Simulation summary

At the PBEsol level, cubic ordered Ti$_{0.25}$Zr$_{0.75}$ (space group Pm-3m) shows an in-plane ρ$_0$ × λ (⊥ c) of 5.931 10⁻¹⁶ Ω m² and a c-axis resistivity–mean free path product of 5.948 10⁻¹⁶ Ω m².